[r²SCAN with HSE06 band edges] Pt3Ni on amorphous HfO2 (remark: a learned potential made the glass; doubtful): hole barrier = 2.90 eV